compound	space group	system	functional	volume [Å³/atom]
spinel zinc gallium oxide	Fd-3m	under uniaxial strain of -1.5% in the [110] direction	DFT (PBEsol)	10